1. double perovskite Ba2CaTeO6: r2SCAN+SOC (remark: doubtful) direction-averaged hole mass m_h (harmonic mean) 1.602 m_e
2. AgCuS (Pnma), +1.5% uniaxial strain along [010], other dimensions held: PBE direction-averaged hole mass m_h (harmonic mean) 0.545 m_e, strain energy per atom 1.352 meV per atom, longitudinal stress in uniaxial tension (+) or compression (−) 1.720 GPa
3. WMoSe2Te2 (P3m1), +1.5% biaxial strain in the (0001) plane: PBE+D3(BJ) direction-averaged hole mass m_h (harmonic mean) 0.918 m_e, strain energy per atom 5.489 meV per atom, average in-plane stress (tensile positive) 2.696 GPa
4. Sc2TaNbO8 (P2): LDA (remark: doubtful) direction-averaged hole mass m_h (harmonic mean) 2.474 m_e
5. Ge4SSeTe2, nanosheet, +3% biaxial strain in its plane: rev-vdW-DF2 direction-averaged hole mass m_h (harmonic mean) 0.354 m_e, strain energy per atom 12.36 meV per atom, avg. in-plane σ_2D (tension > 0) 2.865 N/m
6. ScGe2SbSe5 (P3m1), -2.25% biaxial strain in the (0001) plane, other dimensions held: LDA (remark: doubtful: the gap is so narrow that the bands may be inverted) direction-averaged hole mass m_h (harmonic mean) 0.447 m_e
7. MgGeO3 (I4/mcm), at 7.5 GPa: PBE (remark: doubtful) direction-averaged hole mass m_h (harmonic mean) 2.030 m_e
8. InGaAl2O6 (Cm): LDA direction-averaged hole mass m_h (harmonic mean) 2.761 m_e
9. Cd4S3Se (P-43m), +1% uniaxial strain along [110]: PBE direction-averaged hole mass m_h (harmonic mean) 0.246 m_e, strain energy per atom 0.345 meV per atom, longitudinal stress in uniaxial tension (+) or compression (−) 0.465 GPa
10. Sr2MgGe2O7 (P-421m), +1% uniaxial strain along [001]: rSCAN (remark: doubtful) direction-averaged hole mass m_h (harmonic mean) 6.219 m_e
11. WMo3Te8 (Imm2), +1% uniaxial strain along [100], other dimensions held: rev-vdW-DF2 direction-averaged hole mass m_h (harmonic mean) 1.439 m_e, strain energy per atom 0.906 meV per atom, longitudinal stress in uniaxial tension (+) or compression (−) 1.219 GPa
12. MgY2Te4 (P-6m2), -1% biaxial strain in the (0001) plane: PBE direction-averaged hole mass m_h (harmonic mean) 0.704 m_e, strain energy per atom 1.518 meV per atom, average in-plane stress (tensile positive) -0.594 GPa
13. In2Ga6TeSe7 (P3m1), +5.4% shear strain between [1-100] and [0001]: LDA direction-averaged hole mass m_h (harmonic mean) 0.129 m_e, strain energy per atom -0.511 meV per atom, shearing stress -0.129 GPa
14. α-Si3N4: PBE+D3 direction-averaged hole mass m_h (harmonic mean) 1.399 m_e
15. AlBN2 (Pmm2): vdW-DF2 direction-averaged hole mass m_h (harmonic mean) 1.764 m_e
16. ZrSiC2 (P63mc), -2.25% uniaxial strain along [0001]: optB88-vdW direction-averaged hole mass m_h (harmonic mean) 0.736 m_e
17. Ge2Si (I-4m2): GLLB-SC direction-averaged hole mass m_h (harmonic mean) 0.129 m_e
18. WMo3O12 (Pm), +1.5% shear strain between [010] and [100]: LDA direction-averaged hole mass m_h (harmonic mean) 1.696 m_e
19. LiAgGeS3 (P21): r2SCAN direction-averaged hole mass m_h (harmonic mean) 1.675 m_e
20. LiCuIn2Se4 (I-4), -0.5% biaxial strain in the (001) plane: MS2 direction-averaged hole mass m_h (harmonic mean) 0.314 m_e
21. MgCd2ZnTe4 (I-4), -1% biaxial strain in the (001) plane: PBE direction-averaged hole mass m_h (harmonic mean) 0.223 m_e, strain energy per atom 1.024 meV per atom, average in-plane stress (tensile positive) -0.434 GPa
22. B5P3As2 (R3m): PBEsol direction-averaged hole mass m_h (harmonic mean) 0.261 m_e, Hill shear modulus 146.9 GPa, modulus of elasticity (Hill average) 336.2 GPa, C11 366.8 GPa, C12 61.27 GPa
23. AlInGa2O6 (R3): LDA direction-averaged hole mass m_h (harmonic mean) 1.629 m_e
24. Al2AsSb (P-4m2): PBE+D4 direction-averaged hole mass m_h (harmonic mean) 0.197 m_e, Hill shear modulus 35.14 GPa, modulus of elasticity (Hill average) 88.74 GPa, C11 116.4 GPa, C12 24.52 GPa
25. SnPtS4, nanosheet, +3% uniaxial strain along a shortest lattice vector: LDA (remark: doubtful) direction-averaged hole mass m_h (harmonic mean) 0.491 m_e
26. Cs3Rb2Br2I3 (I4/mmm): PBE direction-averaged hole mass m_h (harmonic mean) 1.152 m_e, Hill shear modulus 6.74 GPa, modulus of elasticity (Hill average) 17.50 GPa, C11 23.69 GPa, C12 15.09 GPa
27. CdZnCl2Br2 (Cm), +3% biaxial strain in the (100) plane, other dimensions held: r2SCAN+D3(BJ) (remark: doubtful) direction-averaged hole mass m_h (harmonic mean) 1.578 m_e
28. Mo2SSe3 (P3m1), +2% biaxial strain in the (0001) plane: rSCAN direction-averaged hole mass m_h (harmonic mean) 0.778 m_e
29. SnSiC2 (P63mc), +3% shear strain between [1-100] and [0001]: PBEsol direction-averaged hole mass m_h (harmonic mean) 0.481 m_e, strain energy per atom 3.334 meV per atom, shearing stress 2.707 GPa
30. open-framework Si (Si24) (Cmcm), -2.4% uniaxial strain along [010]: SCC-DFTB (tight binding) direction-averaged hole mass m_h (harmonic mean) 0.384 m_e, strain energy per atom 7.282 meV per atom, longitudinal stress in uniaxial tension (+) or compression (−) -4.417 GPa; vs experiment: unstrained Si (diamond, Fd-3m): hole mass 0.5 m_e (298 K)
31. GeSi5N8 (Pm), -1.5% uniaxial strain along [010]: GFN1-xTB (tight binding) direction-averaged hole mass m_h (harmonic mean) 1.880 m_e, strain energy per atom 2.594 meV per atom, longitudinal stress in uniaxial tension (+) or compression (−) -4.819 GPa
32. Sn4S3Se5 (Cm), -1% biaxial strain in the (100) plane: PBE+D3(BJ) direction-averaged hole mass m_h (harmonic mean) 0.456 m_e, strain energy per atom 1.939 meV per atom, average in-plane stress (tensile positive) -1.289 GPa